Computed values

diffusion of Pd along the Cu(111)–TaN(0001) coincidence boundary, with N-terminated WC-type TaN, periodic interface cell with 4:3 surface cells, 30° between the lattices, TaN strain -0.6% × -0.6% | GGA-PBEsol (remark: the same calculation in r2SCAN missed its lab check; an idealized interface) | segregation energy from its most stable site in bulk Cu (negative if bound) -0.03 eV
diamond (carbon), Al(C)–Be(C) complex, charge +1, spin 1, about C3v symmetry, nucleus: C with 4 C at 1.53 to 1.54 Å, 2.42 Å from the atom with the most spin, mean of 6 alike | DD-PBE0 on HSE06 geometries | isotropic ¹³C hyperfine coupling a 6.66 MHz | axial ¹³C hyperfine coupling b (A∥ = a + 2b) 2.35 MHz | net spin on the atom (in its Voronoi cell) 0.032 electrons
C diffusion along the Σ11 [1-10] symmetric tilt boundary with a (113) boundary plane in fcc Cu | r²SCAN (remark: this method missed its lab check) | segregation energy from its most stable site in bulk Cu (negative if bound) -0.75 eV
H/Si(110) at a coverage of one H on every top-layer Si atom, etch step (*Si)(*SiH)SiH2 + H(g) → (*Si)SiH3 + *SiH• (H• breaking the Si-Si chain bond; once the site has reacted with 1 H2), lateral cell size: 1.25 nm² | r2SCAN+rVV10 (remark: this method missed its lab check on barriers; for an etchant aimed at that atom, though a free one may go elsewhere; no saddle was found; semilocal DFT tends to lower or remove radicals' barriers) | activation barrier (from the start of the path) 0.00 eV
amorphous In-Ga oxide (In:Ga = 1:5), O atom (bonded to 1 In and 2 Ga at 1.84 to 2.05 Å), defect-free, quenched sample 5 | HSE06 on r2SCAN geometries (remark: such values missed their lab check; a learned potential made the glass) | quadrupole coupling C_Q of ¹⁷O 5.69 MHz
zinc-blende AlAs (F-43m), Li on Al's site | HSE06 | distance from the Li atom to its nearest neighbour, As (charge 0) 2.44 Å | displacement of the Li atom from the lattice site (charge 0) 0.09 Å
gaseous POF, name: fluorooxophosphorus | binary-encounter-Bethe (BEB) theory on G0W0 levels//ωB97X-D3(BJ) (remark: not checked against measurements) | total electron-impact ionization cross section at 15 eV 0.286 Å² | total electron-impact ionization cross section at 20 eV 1.20 Å² | total electron-impact ionization cross section at 30 eV 2.91 Å² | total electron-impact ionization cross section at 50 eV 4.59 Å² | total electron-impact ionization cross section at 70 eV 5.19 Å² | total electron-impact ionization cross section at 100 eV 5.35 Å²
hexagonal gallium nitride, N(Ga) defect, charge -2, spin 1, about C1 symmetry, nucleus: N with 1 N at 1.27 Å and 2 Ga at 1.91 to 1.92 Å, 1.27 Å from the atom with the most spin | DD-PBE0 on HSE06 geometries (remark: the state is in doubt; the ground state is unsure) | isotropic ¹⁴N hyperfine coupling a 7.81 MHz | axial ¹⁴N hyperfine coupling b (A∥ = a + 2b) 8.87 MHz | quadrupole coupling eQVzz/h of ¹⁴N -1.56 MHz | net spin on the atom (in its Voronoi cell) 0.561 electrons